First-principles data

At the r2SCAN level, a pair of Cl atoms, each substituting for Cu, in copper (Cu) (Fm-3m) (108-site supercell, pair separation 2.91 Å, lattice-site separation 2.53 Å, 2 common host neighbors) shows a relaxation volume difference ΔΩ_rel (pair minus sum of isolated defects) of 0.2 Å³, a maximum host-atom displacement of 0.17 Å, a Bader charge on Cl of -0.60 e, a nearest Cl–Cu separation of 2.43 Å and an off-centre shift of chlorine relative to its lattice site of 0.20 Å.